DFT results

crystal, space group, system, method, remark, result
MnFe5Al6(010), "Cmmm, No. 65", thickness t = 18.2 Å, r²SCAN, "doubtful: the cells may be in different spin or electronic states, so their differences needn't come from the stated change", density of states within about 0.2 eV of the Fermi energy 0.464 states/eV per atom; spin polarization P close to the Fermi level -25.02 %
PtPdTe3S, "P3m1, No. 156", "ultrathin sheet, 1 monolayer", OFR2, "doubtful: the average over energy may be far from the value at the Fermi level itself, and can even change the other way", density of states within about 0.2 eV of the Fermi energy 0.562 states/eV per atom
ZrPd2Sb(10-10), "P63/mmc, No. 194", thickness t = 3.8 Å, HSE06, -, density of states within about 0.2 eV of the Fermi energy 0.569 states/eV per atom
VMn2Co, "Fm-3m, No. 225", -, r²SCAN, doubtful, density of states within about 0.2 eV of the Fermi energy 0.686 states/eV per atom; average band velocity magnitude at EF 2.736 10⁵ m/s; spin polarization P close to the Fermi level -23.33 %; largest atomic spin magnetic moment 3.043 μ_B
TiTaSb, I4/mmm, "(001) surface, 21.4 Å film", r²SCAN, -, density of states within about 0.2 eV of the Fermi energy 0.718 states/eV per atom
ZrS(100), "P4/nmm, No. 129", thickness t = 5.4 Å, r²SCAN, doubtful: the cell's symmetry or starting geometry may have kept it from a lower structure, density of states within about 0.2 eV of the Fermi energy 0.960 states/eV per atom
MgPtIn, -, "(110)-cut slab, thickness of about 11 Å, with substitution of the outermost In by Ga", HISS+SOC, -, density of states within about 0.2 eV of the Fermi energy 0.393 states/eV per atom
Sc2RuSn, -, "(110)-cut slab, ca. 9 Å thick, in the ordered crystal's own setting", HSE06, -, density of states within about 0.2 eV of the Fermi energy 0.543 states/eV per atom
Ca5Au4Ge(110), "P4/mmm, No. 123", thickness t = 10.0 Å, r²SCAN, -, density of states within about 0.2 eV of the Fermi energy 0.569 states/eV per atom
Hf2NiC, "Cmcm, No. 63", -, vdW-DF3-opt2, -, density of states within about 0.2 eV of the Fermi energy 0.432 states/eV per atom
LuPd2Si, Pnma, "(100) surface, 10.7 Å film", EV93, -, density of states within about 0.2 eV of the Fermi energy 0.516 states/eV per atom
CaPtAs, P-6m2, "(11-20) surface, 8.4 Å film", HSE06, -, density of states within about 0.2 eV of the Fermi energy 0.328 states/eV per atom
Y3Ag2In(110), "P4/mmm, No. 123", thickness t = 5.1 Å, HSE03, -, density of states within about 0.2 eV of the Fermi energy 1.197 states/eV per atom
α-Sr2VO4(100), "I4/mmm, No. 139", thickness t = 3.8 Å, r²SCAN+rVV10, -, density of states within about 0.2 eV of the Fermi energy 0.188 states/eV per atom; spin polarization P close to the Fermi level 100 %; largest atomic spin magnetic moment 0.819 μ_B
TiMoC, "R3m, No. 160", -, LDA, -, density of states within about 0.2 eV of the Fermi energy 0.769 states/eV per atom; average band velocity magnitude at EF 2.544 10⁵ m/s
Ge4C, "R-3m, No. 166", -, r²SCAN, -, density of states within about 0.2 eV of the Fermi energy 0.053 states/eV per atom
ZrAuIn, "P63/mmc, No. 194", -, BLYP, -, density of states within about 0.2 eV of the Fermi energy 0.380 states/eV per atom
Au3Ga2Al, -, "(001)-cut slab, approximately 10 Å in thickness, {001}-oriented in the parent tetragonal frame, silver in place of the outermost gold", GGA-PBEsol, -, density of states within about 0.2 eV of the Fermi energy 0.232 states/eV per atom
Au2Sb, "P63/mmc, No. 194", -, rev-vdW-DF2, -, density of states within about 0.2 eV of the Fermi energy 0.334 states/eV per atom
PrCo2B2, "I4/mmm, No. 139", -, HISS, -, density of states within about 0.2 eV of the Fermi energy 0.209 states/eV per atom; spin polarization P close to the Fermi level 13.40 %; largest atomic spin magnetic moment 1.985 μ_B
LaRhSb2(100), "P4/nmm, No. 129", thickness t = 13.1 Å, r²SCAN, -, density of states within about 0.2 eV of the Fermi energy 0.621 states/eV per atom
MgScZr2, -, "(110)-cut slab, thickness of about 9 Å, with substitution of the outermost Mg by Li", GGA-PBEsol, -, density of states within about 0.2 eV of the Fermi energy 1.470 states/eV per atom
TiMoGe4(110), "F222, No. 22", thickness t = 6.4 Å, r²SCAN, doubtful, density of states within about 0.2 eV of the Fermi energy 0.474 states/eV per atom
Ti2TaGe2(100), "P4/mbm, No. 127", thickness t = 10.2 Å, r²SCAN+D3(BJ)-ATM, -, density of states within about 0.2 eV of the Fermi energy 0.774 states/eV per atom
SrAuP(100), "Immm, No. 71", thickness t = 6.4 Å, SOGGA, -, density of states within about 0.2 eV of the Fermi energy 0.326 states/eV per atom
Fr3As, "P63/mmc, No. 194", -, r²SCAN+D3(BJ)+SOC, -, density of states within about 0.2 eV of the Fermi energy 0.583 states/eV per atom
HfTa2Nb2C5(010), "C2/m, No. 12", thickness t = 9.0 Å, GGA-PBEsol, -, density of states within about 0.2 eV of the Fermi energy 0.301 states/eV per atom
PtNi4(110), "I4/m, No. 87", thickness t = 8.0 Å, HSE06, -, density of states within about 0.2 eV of the Fermi energy 0.177 states/eV per atom; spin polarization P close to the Fermi level 26.41 %; largest atomic spin magnetic moment 1.168 μ_B
Ti2Rh3, "I4/mmm, No. 139", -, LDA, -, density of states within about 0.2 eV of the Fermi energy 0.720 states/eV per atom
LaNiCuSi2(100), "P4/nmm, No. 129", thickness t = 4.1 Å, LDA, -, density of states within about 0.2 eV of the Fermi energy 0.448 states/eV per atom
Ni2AgCuAl6(11-20), "P3m1, No. 156", thickness t = 4.1 Å, GGA-PBEsol, -, density of states within about 0.2 eV of the Fermi energy 0.551 states/eV per atom
Ag2Sn(100), "I4/mmm, No. 139", thickness t = 9.1 Å, vdW-DF-cx, -, density of states within about 0.2 eV of the Fermi energy 0.338 states/eV per atom